Calculated properties

When a N_i center in platinum dialuminide (PtAl2) (#225) (forcing a single Pt atom off its regular site) is calculated with r²SCAN + defect scattering theory (remark: not checked against measurements; less reliable, as a host atom has left its site), the residual resistivity per atomic percent in the dilute limit is 18.4 μΩ cm per at.%.